DFT results

r2SCAN meta-GGA gives ZnPt2O5 [Pmn21, No. 31] (temperature: 300) a lattice thermal conductivity along c at 300 K by the Boltzmann equation in r2SCAN of 18.43 W/(m K).

r2SCAN+rVV10 predicts that BaDyAgTe3 [Cmcm, No. 63] (temperature: 300) has a lattice thermal conductivity along c at 300 K by the Boltzmann equation in r2SCAN of 1.23 W/(m K).